| Crystal | Space group | Case | Method | Remark | Result |
|---|---|---|---|---|---|
| isolated neutral Ga–In diatomic system | - | lowest electronic state found, classical scattering by the repulsive part of the potential, by centre-of-mass energy | scalar-relativistic CCSD(T) | not checked against measurements | momentum-transfer cross section (at 100 eV) 4.47 Å²; momentum-transfer cross section (at 300 eV) 2.89 Å² |
| Co(CO)₄/Co(0001) | - | - | r2SCAN+rVV10//rev-vdW-DF2 | the same calculation in rev-vdW-DF2 missed its lab check on binding energies; a ligand is bound by another atom than usual; its magnetic state may differ from rev-vdW-DF2's | harmonic free energy of adsorption at 10 Pa (200 °C) -1.97 eV; harmonic free energy of adsorption at 10 Pa (300 °C) -1.64 eV; harmonic free energy of adsorption at 10 Pa (400 °C) -1.32 eV |
| S substituting for Al at the coincidence interface of RuAl(110) with Si-terminated 3C-SiC(111) | - | one solute atom per 1.64 nm², matched at 13:20 surface cells, rotated by 16.1°, SiC strained by 0.8% and -1.3% | r²SCAN | not checked against measurements; an idealized interface, with no sites tried inside the SiC; the host has moments that may be an artifact | segregation energy from a substitutional site in bulk RuAl (negative if bound) (most stable site) -1.07 eV |
| copper | Fm3̄m | interstitial S atom | r²SCAN | not checked against measurements; may not be converged with the cell's size | formation energy relative to that of S's most stable site 1.97 eV |
| a-SiO₂ with a surface OH coverage of 4.1 per nm² | - | reaction O-H* + HfCp(NMe2)3 → O-Hf(C5H5)(NMe2)2* + HNMe2 (HfCp(NMe2)3 = (cyclopentadienyl)tris(dimethylamido)hafnium) at a full inhibitor layer of benzotriazole (bound by benzotriazole + OH* → C6H4N3* + H2O; 2.1 per nm²), less one molecule per cell,, 1.45 nm² cell, gas at 10 Pa | transition-state theory on optB88-vdW//r2SCAN+rVV10 | not checked against measurements; from a constrained structure, not a true saddle; one patch of a glass that a learned potential made; the reference layer relaxed to a lower form; the slab has a lower form; with estimated vibrations | Arrhenius activation energy of the reaction from the adsorbed state (250 °C) 0.10 eV; log10 of the rate constant of the reaction from the adsorbed state in s⁻¹ (250 °C) 9.3; log10 of the reverse rate constant in s⁻¹ (250 °C) 6.6; log10 of the reaction probability per collision (250 °C) 0.0 |
| clean (100) surface of TiN | - | bis(cyclopentadienyl)dihydridomolybdenum adsorbed on a full inhibitor layer of acetic acid (bound by AcOH → C2H3O2* + ½ H2; 5.6 per nm²), 1.78 nm² cell, gas at 10 Pa | transition-state theory on r2SCAN+rVV10 | not checked against measurements; with estimated vibrations | log10 of the equilibrium fractional coverage by the intact molecule, ignoring reactions (250 °C) -8.6 |
| IrH(CO)₄ + HCl → IrCl(CO)₄ + H₂ (gas-phase protonolysis) | - | - | ωB97M-V//ωB97X-D3(BJ) | this method missed its lab check on transition metals' reaction enthalpies | reaction enthalpy at 298 K 16.9 kJ/mol; Gibbs energy of reaction at 100 °C and 1 bar 25.5 kJ/mol; Gibbs energy of reaction at 200 °C and 1 bar 27.7 kJ/mol; Gibbs energy of reaction at 300 °C and 1 bar 29.8 kJ/mol; Gibbs energy of reaction at 400 °C and 1 bar 31.7 kJ/mol |
| shorted MIM structure with cobalt-terminated CoAl(001) plates and a (001)-oriented P4mm BaTiO₃ insulator | - | 17 cation planes thick, ending in BaO, CsCl-type CoAl strained to fit the film, abrupt single-domain model | RPBE on r2SCAN+rVV10 geometries | not checked against measurements; sensitive to spin; carriers spilled into the film in r2SCAN+rVV10, so barriers and fields reflect a pinned band edge, not the interface | out-of-plane electric field in the film (negative if it opposes the polarization) -2.0 MV/cm |